1. pristine TiN(100), (1-ethyl-1,4-cyclohexadiene)(ethylbenzene)ruthenium adsorbed on a full inhibitor layer of acetic acid (bound by AcOH → C2H3O2* + ½ H2; 5.6 per nm²), less one molecule per cell,, 1.78 nm² supercell: transition-state theory on optB88-vdW//r²SCAN+rVV10 (remark: not checked against measurements; with estimated vibrations) Arrhenius activation energy of molecular desorption (250 °C) 1.22 eV, log10 of the rate constant of molecular desorption in s⁻¹ (150 °C) 4.5, log10 of the rate constant of molecular desorption in s⁻¹ (250 °C) 7.3, log10 of the rate constant of molecular desorption in s⁻¹ (350 °C) 9.2
2. bare W(110), MoCl5 adsorbed on a full inhibitor layer of N,N-dimethylaniline (bound by PhNMe2 → C8H10N* + ½ H2; 2.0 per nm²), less one molecule per cell,, 1.48 nm² cell: transition-state theory on r²SCAN+rVV10 (remark: not checked against measurements; with estimated vibrations) Arrhenius activation energy of molecular desorption (400 °C) 6.76 eV, log10 of the prefactor of molecular desorption in s⁻¹ (400 °C) 18.7, log10 of the rate constant of molecular desorption in s⁻¹ (250 °C) -46.5, log10 of the rate constant of molecular desorption in s⁻¹ (400 °C) -32.0, log10 of the rate constant of molecular desorption in s⁻¹ (550 °C) -22.7
3. amorphous SiO2 film surface with an areal OH density of 4.1/nm², dicarbonyl(cyclopentadienyl)(ethyl)ruthenium adsorbed on a full inhibitor layer of (dimethylamino)trimethylsilane (bound by SiMe3(NMe2) + H* → SiC3H9* + C2H7N; 2.8 per nm²), less one molecule per cell,, 1.45 nm² supercell: transition-state theory on ωB97M-V//r²SCAN+rVV10 (remark: not checked against measurements; one patch of a glass that a learned potential made; the slab has a lower form; with estimated vibrations) Arrhenius activation energy of molecular desorption (250 °C) 0.66 eV, log10 of the rate constant of molecular desorption in s⁻¹ (150 °C) 10.1, log10 of the rate constant of molecular desorption in s⁻¹ (250 °C) 11.6, log10 of the rate constant of molecular desorption in s⁻¹ (350 °C) 12.6
4. bare Cu(111), RuO4 adsorbed on a full inhibitor layer of butanethiol (bound by BuSH → C4H9S* + ½ H2; 6.1 per nm²), 1.48 nm² cell: transition-state theory on r²SCAN+rVV10 (remark: not checked against measurements; the adsorbed precursor is ionized, so this holds only at about one per cell; with estimated vibrations) Arrhenius activation energy of molecular desorption (250 °C) 0.79 eV, log10 of the prefactor of molecular desorption in s⁻¹ (250 °C) 15.4, log10 of the rate constant of molecular desorption in s⁻¹ (150 °C) 6.0, log10 of the rate constant of molecular desorption in s⁻¹ (250 °C) 7.8, log10 of the rate constant of molecular desorption in s⁻¹ (350 °C) 9.0
5. bare Mo(110), bis(ethylcyclopentadienyl)ruthenium adsorbed on a full inhibitor layer of acetic acid (bound by AcOH → C2H3O* + O* + ½ H2; 3.9 per nm²), less one molecule per cell,, 1.54 nm² cell: transition-state theory on r²SCAN+rVV10 (remark: not checked against measurements; with estimated vibrations) Arrhenius activation energy of molecular desorption (250 °C) 1.09 eV, log10 of the prefactor of molecular desorption in s⁻¹ (250 °C) 18.2, log10 of the rate constant of molecular desorption in s⁻¹ (150 °C) 5.2, log10 of the rate constant of molecular desorption in s⁻¹ (250 °C) 7.8, log10 of the rate constant of molecular desorption in s⁻¹ (350 °C) 9.4
6. amorphous Al2O3 with 7.2 OH per nm², MoCl5 adsorbed on a full inhibitor layer of ethanethiol (bound by EtSH + OH* → C2H5S* + H2O; 4.5 per nm²), 1.11 nm² cell: transition-state theory on HSE06-D3(BJ)//r²SCAN+rVV10 (remark: not checked against measurements; one patch of a glass that a learned potential made; the slab has a lower form; with estimated vibrations) Arrhenius activation energy of molecular desorption (400 °C) 1.21 eV, log10 of the rate constant of molecular desorption in s⁻¹ (250 °C) 7.7, log10 of the rate constant of molecular desorption in s⁻¹ (400 °C) 10.4, log10 of the rate constant of molecular desorption in s⁻¹ (550 °C) 12.0
7. clean Ru(0001), tetrakis(dimethylamido)hafnium adsorbed on a full inhibitor layer of hexafluoroacetylacetone (enol) (bound by Hhfac → C5HO2F6* + ½ H2; 2.5 per nm²), less one molecule per cell,, 1.57 nm² supercell: transition-state theory on r²SCAN+rVV10 (remark: not checked against measurements; with estimated vibrations) Arrhenius activation energy of molecular desorption (250 °C) 1.80 eV, log10 of the prefactor of molecular desorption in s⁻¹ (250 °C) 23.6, log10 of the rate constant of molecular desorption in s⁻¹ (150 °C) 2.1, log10 of the rate constant of molecular desorption in s⁻¹ (250 °C) 6.2, log10 of the rate constant of molecular desorption in s⁻¹ (350 °C) 9.0
8. hydroxylated monoclinic HfO2(-111), with 2.3 terminal OH and 2.3 bridging OH per nm², HfCl4 adsorbed, 1.31 nm² cell: transition-state theory on HSE06-D3(BJ)//r²SCAN+rVV10 (remark: not checked against measurements) Arrhenius activation energy of molecular desorption (250 °C) 3.13 eV, log10 of the rate constant of molecular desorption in s⁻¹ (150 °C) -19.6, log10 of the rate constant of molecular desorption in s⁻¹ (250 °C) -12.4, log10 of the rate constant of molecular desorption in s⁻¹ (350 °C) -7.6, log10 of the rate constant of molecular desorption in s⁻¹ (450 °C) -4.1
9. amorphous Si3N4 with 4.3 NH2 and 4.3 NH per nm², H2O adsorbed on a full inhibitor layer of methanesulfonic acid (bound by MeSO3H + NH2* → CH3SO3* + NH3; 3.4 per nm²), 1.16 nm² cell: transition-state theory on optB88-vdW//r²SCAN+rVV10 (remark: r2SCAN+rVV10 missed its lab check on layers' densities and losses; one patch of a glass that a learned potential made; the slab has a lower form) Arrhenius activation energy of molecular desorption (250 °C) 0.50 eV, log10 of the rate constant of molecular desorption in s⁻¹ (150 °C) 9.6, log10 of the rate constant of molecular desorption in s⁻¹ (250 °C) 10.7, log10 of the rate constant of molecular desorption in s⁻¹ (350 °C) 11.5, log10 of the rate constant of molecular desorption in s⁻¹ (450 °C) 12.0
10. pristine C54-TiSi2(001), MoO2Cl2 adsorbed, 1.57 nm² supercell: transition-state theory on r²SCAN+rVV10 (remark: not checked against measurements; the slab has a lower form) Arrhenius activation energy of molecular desorption (250 °C) 5.42 eV, log10 of the prefactor of molecular desorption in s⁻¹ (250 °C) 19.0, log10 of the rate constant of molecular desorption in s⁻¹ (150 °C) -45.6, log10 of the rate constant of molecular desorption in s⁻¹ (250 °C) -33.2, log10 of the rate constant of molecular desorption in s⁻¹ (350 °C) -24.8, log10 of the rate constant of molecular desorption in s⁻¹ (450 °C) -18.8
11. amorphous MoO3 with 4.1 OH/nm² (model of the native oxide on Mo), HfCl4 adsorbed on a full inhibitor layer of (dimethylamino)trimethylsilane (bound by SiMe3(NMe2) + H* → SiC3H9* + C2H7N; 2.7 per nm²), less one molecule per cell,, 1.46 nm² supercell: transition-state theory on HSE06-D3(BJ)//r²SCAN+rVV10 (remark: not checked against measurements; one patch of a glass that a learned potential made; with estimated vibrations) Arrhenius activation energy of molecular desorption (250 °C) 1.04 eV, log10 of the rate constant of molecular desorption in s⁻¹ (150 °C) 4.6, log10 of the rate constant of molecular desorption in s⁻¹ (250 °C) 7.0, log10 of the rate constant of molecular desorption in s⁻¹ (350 °C) 8.6